Computed values

AgHg(CO3)F (P1, #1) / DD-r²SCANH with spin-orbit coupling / calculated energy gap: 3.5 eV
MgCuAl (Imma, #74) / r²SCAN / density: 4.09 g cm⁻³ / energy above the convex hull of competing phases: 9 meV atom⁻¹ / energy of cohesion: 3.27 eV/atom / density of states at the Fermi energy: 0.19 per eV per atom
LiLuS2 (I41/amd) / r²SCAN / mean atomic volume: 19 Å³/atom
RbScCl2F2 (P4/mmm, #123), temperature: 300 / Boltzmann equation in PET-MAD, on a structure that the potential relaxed and DFT didn't / mean lattice thermal conductivity κL at 300 K (BTE, machine learning potential): 2.58 W/(m·K) / MLIP-BTE lattice thermal conductivity κL in the best-conducting direction at 300 K: 3.23 W/(m·K) / smallest eigenvalue of κ_lat (ML potential, phonon BTE, T = 300 K): 1.27 W/(m·K) / ratio of maximum to minimum directional lattice thermal conductivity at 300 K from the Boltzmann transport equation with a machine learning interatomic potential: 2.54 / average isotopically pure lattice thermal conductivity at 300 K (BTE, machine-learning potential): 2.59 W/(m·K) / average phonon linewidth-to-frequency ratio at 300 K from the Boltzmann transport equation with a machine-learned interatomic potential: 5.1 %
Ti2Hg2C (P-3m1) / GGA-PBEsol / net magnetic moment μ: 0.0 μ_B/atom
K3OBr (C2/m, #12) / r²SCAN / mean atomic volume: 30 Å³/atom
Mg2B2O5 (dimagnesium diborate) (P-1, #2) / r²SCAN / electron DOS mass: 0.49 m_0 / m*e along the lightest axis: 0.38 m_0 / effective electron mass mn* in the direction of largest mass: 0.60 m_0 / splitting between the lowest and next conduction bands at the conduction band minimum: 1.39 eV / valence-band DOS effective mass: 9.41 m_0 / mh* along the lightest direction: 3.21 m_0
Li2ZnGa2 (R-3m, #166) / r²SCAN / enthalpy of formation: -0.2 eV/atom
Mg6Ta2CdC (P-3m1), wavelength: 532, thickness: 10 / GGA-PBEsol / smallest principal plasma frequency ħω_p: 4.17 eV / reflectivity at 532 nm: 79 % / plasmonic quality factor −ε1/ε2 at 532 nm: 1.64 / perceptual lightness L*: 92 / CIELAB a*: 0.00 / b* color value (+ yellow, − blue): 4
ordered In0.5Al0.5O (R32, #155) / r²SCAN / net magnetic moment μ: 0.0 μ_B/atom
CsKTeO3 (P-3m1, #164) / r²SCAN+rVV10 / enthalpy of formation: -1.7 eV/atom
AcNbO3 (Pm-3m, #221) / r²SCAN / density: 8.80 g cm⁻³ / energy above the convex hull of competing phases: 210 meV atom⁻¹ / energy of cohesion: 6.68 eV/atom / density of states at the Fermi energy: 0.31 per eV per atom
Na2HfSe3 (Fddd, #70) / r²SCAN+rVV10 / net magnetic moment μ: 0.0 μ_B/atom
GaSn7 (P-43m, #215) / r²SCAN / density: 5.56 g cm⁻³ / energy above the convex hull of competing phases: 28 meV atom⁻¹ / energy of cohesion: 3.18 eV/atom / density of states at the Fermi energy: 0.31 per eV per atom
KCaTaS4 (Pnma) / HSE / calculated energy gap: 3.5 eV
NbNi5Ga4 (P6_3/mmc, #194) / a learned potential, quasi-harmonic to first order, on a structure that the potential relaxed and DFT didn't / mean linear thermal expansivity at 300 K calculated with a machine-learned force field (MLFF): 14.0 10⁻⁶/K / MLIP-predicted mean CLTE, 300 K to 1000 K: 14.6 10⁻⁶/K / average Grüneisen parameter at 300 K from a machine-learning potential: 2.30 / αV KT (300 K, ML potential): 7.10 MPa/K / αa(300 K) from a machine-learned interatomic potential: 14.0 10⁻⁶/K / linear thermal expansivity parallel to b at T = 300 K (machine-learned force field): 14.0 10⁻⁶/K
Na3AuTe2 (Ibam, #72) / G0W0@r²SCAN (with r²SCAN's spin-orbit coupling added) / calculated Eg^dir (G0W0+SOC): 3.81 eV / lowest direct bandgap relative to the fundamental bandgap (one-shot GW with spin-orbit interaction): 0.34 eV
TlAlO2 (Fd-3m, #227) / r²SCAN / conduction-band effective mass: 0.69 m_0
Nb2CN (P4/mmm, #123) / r²SCAN / mean atomic volume: 11 Å³/atom
Cu16Si11O24 (P-4, #81) / r²SCAN / density: 4.03 g cm⁻³ / energy above the convex hull of competing phases: 91 meV atom⁻¹ / energy of cohesion: 5.49 eV/atom / density of states at the Fermi energy: 0.11 per eV per atom
BeTiO3 (beryllium titanate) (Amm2, #38) / r²SCAN / highest piezoelectric coupling k² for thickness-longitudinal vibration: 1.6 % / maximum longitudinal piezoelectric coefficient d33: 4.0 pC/N / e33,max: 0.70 C/m2 / maximum effective transverse piezoelectric coefficient e31,f: 0.54 C/m2 / g33,max: 30.7 mV m/N / maximum energy harvesting figure of merit e31,f²/ε: 4.4 GPa
CaTeF6 (P1, #1) / r²SCAN+rVV10 / pressure derivative of the average refractive index (dn/dP): 31.58 10⁻³ per GPa / maximum acousto-optical figure of merit n⁶p²/(ρv³) for longitudinal sound waves: 21.21 10⁻¹⁵ s³/kg / max. Brillouin FOM (n⁷p²/ρv): 274.6 10⁻⁹ m² s/kg
orthorhombic molybdic anhydride / r²SCAN+rVV10 (remark: without LO-TO splitting) / highest optical phonon frequency at Γ: 1058 cm^-1; vs lab value: highest zone-centre phonon = 996 cm⁻¹ (298 K, b_u Mo-O stretch, infrared)
PdIn3 (P4/mmm, #123) / r²SCAN / net magnetic moment μ: 0.0 μ_B/atom
FePd2H2 (I4/mmm, #139) / r²SCAN / density: 9.01 g cm⁻³ / energy above the convex hull of competing phases: 103 meV atom⁻¹ / energy of cohesion: 3.50 eV/atom / density of states at the Fermi energy: 0.34 per eV per atom
InSbSe (P3m1, #156) / r²SCAN+rVV10 / density: 5.55 g cm⁻³ / energy above the convex hull of competing phases: 27 meV atom⁻¹ / energy of cohesion: 3.12 eV/atom
GeSb3Te5I (R3m, #160) / r²SCAN+D4 / density: 6.05 g cm⁻³
LuSBr (Pmmn, #59) / optB86b-vdW / calculated energy gap: 2.7 eV
RbCo2P2 (I4/mmm, #139) / GGA-PBEsol / electrical resistivity at 300 K: 18 μΩ·cm
ZrNBr (zirconium nitride bromide) (P4/nmm, #129) / derived from perturbation theory for the dielectric response (r²SCAN) / maximum principal refractive index n_max: 2.61 / largest principal Born effective charge of Zr: 6.42 e
BeCdSi2As4 (I-4, #82) / r²SCAN+rVV10 / calculated energy gap: 1.4 eV
Ni3CdInS2 (R-3m), compare: mixture / LDA against the same mixture / LDA energy relative to the mixture of competing phases: -30 meV atom⁻¹